PBE+D3(BJ) run on SbAlSe₂Te [#160] finished: computed band gap = 0.3 eV